Computed values

ScAgMgTe3 in Cm, No. 8
functional: DFT-HSE06
D_calc: 4.531 g/cm^3
average nearest-neighbor distance ⟨dNN⟩: 2.777 Å
unit-cell parameter a: 15.10 Å
unit cell dimension b: 4.637 Å
lattice constant c: 6.483 Å
interaxial angle β in the conventional cell: 115.3 °

Ca4SbTe2Cl in I4/mmm
functional: DFT-PBEsol
bulk modulus K: 37 GPa

Ni10PtFe in C2/m, No. 12, -0.8% uniaxial strain parallel to [010]
functional: DFT-r2SCAN
wavenumber of the lowest-lying optical phonon at the Brillouin zone centre (negative if imaginary): 111.5 1/cm

Zn2CdS3 in P3m1, No. 156
functional: PET-OMAD-S (machine-learned potential)
cell volume per atom: 21.0 Å³ per atom

Cu3Au-type Ni3Mn, (001) in-plane biaxial strain of -0.8%
functional: DFT-r2SCAN
net spin moment: 1.39 μB/atom
experiment: unstrained Ni3Mn (Cu3Au(L1_2) type, ordered, Pm-3m): saturation moment per atom 1.1 μB (extrapolated to 0 K, highest reported value)

PtIrMnV in Pmmm, No. 47
functional: MACE-MPA-0 (machine-learned potential)
ΔHf: -0.46 eV atom⁻¹

ordered In0.5Al0.5P in I-42d, No. 122, (001) biaxial strain, ε∥ = +3%, ε⊥ = 0
functional: DFT (LDA)
remark: without LO-TO splitting
highest phonon wavenumber at q = 0 (without LO–TO splitting): 407 1/cm

Cr4TaTi in F-43m, No. 216, (110) in-plane biaxial strain of +2%
functional: MACE-MPA-0 (machine-learned potential)
wavenumber of the lowest-lying optical phonon at the Brillouin zone centre (negative if imaginary): 115.4 1/cm